{"compound": "gaseous SeMe2", "system": "name: dimethylselenium", "method": "ωB97M-V without VV10//ωB97X-D3(BJ)", "remark": "not checked against measurements", "mean static electronic polarizability [Å³]": 8.41}
{"compound": "gaseous ReO2Cl3", "system": "name: trichlorodioxorhenium", "method": "ωB97M-V without VV10//ωB97X-D3(BJ)", "remark": "not checked against measurements", "mean static electronic polarizability [Å³]": 13.7}
{"compound": "gaseous IrO2I", "system": "name: iododioxoiridium", "method": "ωB97M-V without VV10//ωB97X-D3(BJ)", "remark": "not checked against measurements", "mean static electronic polarizability [Å³]": 11.3}
{"compound": "gaseous SnMe(CF3)", "system": "name: methyl(trifluoromethyl)tin", "method": "ωB97M-V without VV10//ωB97X-D3(BJ)", "remark": "not checked against measurements", "mean static electronic polarizability [Å³]": 10.8}